Formula	Symmetry	Case	Method	Remark	Result
low quartz (SiO$_2$)	-	Be$_{\mathrm{Si}}$ center, charge -1, spin 1/2, about C1 symmetry, nucleus: Si with 4 O at 1.61 to 1.62 Å, 4.25 Å from the atom with the most spin	r2SCAN on HSE06 geometries	-	net spin on the atom (in its Voronoi cell) 0.001 electrons
Si-I	-	nearest-neighbor Pt$_{\mathrm{Si}}$–F$_{\mathrm{i}}$ pair, charge 0, spin 1/2, about Cs symmetry, nucleus: Si with 4 Si at 2.36 Å, 5.93 Å from the atom with the most spin, mean of 2 alike	r2SCAN on HSE06 geometries	sensitive to the k-mesh	net spin on the atom (in its Voronoi cell) 0.035 electrons
monoclinic HfO$_2$	P2$_1$/c	nearest-neighbor Al$_{\mathrm{Hf}}$–F$_{\mathrm{i}}$ pair, charge -1, spin 1/2, about C1 symmetry, nucleus: Hf with 8 O at 2.04 to 2.33 Å, 2.22 Å from the atom with the most spin	HSE06	this charge is never the stable one	net spin on the atom (in its Voronoi cell) -0.013 electrons; net s spin on the atom (in its PAW sphere) -0.001 electrons; net p spin on the atom (in its PAW sphere) -0.001 electrons; net d spin on the atom (in its PAW sphere) -0.013 electrons
sinoite (Si$_2$N$_2$O)	-	nearest-neighbor C$_{\mathrm{N}}$–C$_{\mathrm{N}}$ pair, charge +1, spin 1/2, about C1 symmetry, nucleus: Si with 1 O at 1.62 Å, 2 N at 1.71 to 1.72 Å and 1 C at 1.83 Å, 1.83 Å from the atom with the most spin	DD-PBE0 on HSE06 geometries	this charge is never the stable one	net spin on the atom (in its Voronoi cell) 0.011 electrons
beta-Si$_3$N$_4$	-	Si$_{\mathrm{i}}$ center, charge -1, spin 1/2, about Cs symmetry, nucleus: Si with 4 N at 1.83 to 1.84 Å and 1 Si at 2.28 Å, 2.28 Å from the atom with the most spin	PBEsol on HSE06 geometries	-	net spin on the atom (in its Voronoi cell) 0.001 electrons
3C-SiC	-	nearest-neighbor O$_{\mathrm{C}}$–v$_{\mathrm{Si}}$ pair, 3C polytype, charge -1, spin 1/2, about Cs symmetry, nucleus: C with 3 Si at 1.83 Å, with the most spin	r2SCAN on HSE06 geometries	-	net spin on the atom (in its Voronoi cell) 0.641 electrons
cassiterite (SnO$_2$)	-	Ti$_{\mathrm{Sn}}$ center, charge +1, spin 1/2, about C2v symmetry, nucleus: Sn with 6 O at 2.05 to 2.10 Å, 4.76 Å from the atom with the most spin	r2SCAN on HSE06 geometries	-	net spin on the atom (in its Voronoi cell) -0.001 electrons
alpha-Al$_2$O$_3$	R$\bar{3}$c	nearest-neighbor F$_{\mathrm{O}}$–v$_{\mathrm{O}}$ pair, charge 0, spin 1/2, about C1 symmetry, nucleus: F with 3 Al at 1.77 to 2.07 Å, part of the defect, 2.53 Å from the atom with the most spin	PBEsol on HSE06 geometries	-	net spin on the atom (in its Voronoi cell) 0.087 electrons
zinc-blende SiGe	F-43m	vacancy of Ge next to interstitial F, an ordered alloy, charge -2, spin 1/2, about Cs symmetry, nucleus: Ge with 3 Si at 2.39 to 2.45 Å, with the most spin, mean of 2 alike	PBEsol on HSE06 geometries	-	net spin on the atom (in its Voronoi cell) 0.151 electrons
monoclinic ordered Hf$_{0.5}$Zr$_{0.5}$O$_2$	Pc	nearest-neighbor v$_{\mathrm{O}}$–H$_{\mathrm{i}}$ pair, polar orthorhombic phase, Hf and Zr in alternate (001) planes, charge -2, spin 1/2, on the O site with 1 Hf and 2 Zr at a mean 2.11 Å, about C1 symmetry, nucleus: Hf with 7 O at 2.05 to 2.24 Å, 3.55 Å from the atom with the most spin	PBEsol on HSE06 geometries	-	net spin on the atom (in its Voronoi cell) 0.003 electrons
rutile GeO$_2$	P4$_2$/mnm	v$_{\mathrm{Ge}}$ center, charge -2, spin 1, about Ci symmetry, nucleus: O with 2 Ge at 1.90 Å, with the most spin, mean of 2 alike	r2SCAN on HSE06 geometries	-	net spin on the atom (in its Voronoi cell) 0.800 electrons
zinc-blende GaAs	-	C$_{\mathrm{i}}$ center, charge +1, spin 1/2, about C2v symmetry, nucleus: C with 1 Ga at 1.90 Å and 2 As at 1.92 Å, part of the defect and with the most spin	r2SCAN on HSE06 geometries	-	net spin on the atom (in its Voronoi cell) 0.693 electrons
A-La$_2$O$_3$	-	Al$_{\mathrm{La}}$ center, charge -1, spin 1/2, about Cs symmetry, nucleus: La with 7 O at 2.34 to 2.77 Å, 4.09 Å from the atom with the most spin, mean of 2 alike	DD-PBE0 on HSE06 geometries	the cell is far too small for this state	net spin on the atom (in its Voronoi cell) 0.004 electrons
zinc-blende GaP	F-43m	vacancy of Ga next to a vacancy of P, charge -3, spin 1/2, about Cs symmetry, nucleus: P with 4 Ga at 2.35 to 2.41 Å, 2.41 Å from the atom with the most spin	r2SCAN on HSE06 geometries	-	net spin on the atom (in its Voronoi cell) 0.059 electrons